Simulation summary

We ran PBEsol on Cu at the Σ5 (310)[001] symmetric tilt grain boundary in bcc W (1.26 solutes per nm² of boundary) (remark: the same calculation in r2SCAN missed its lab check) and found that its segregation energy from its most stable site in bulk W (negative if bound) (most stable site) is -0.71 eV.